crystal; space group; functional; mean distance from the Rb site to its 10 nearest neighbours [Å]
ZnNaRbO2; #15; HSE06; 3.080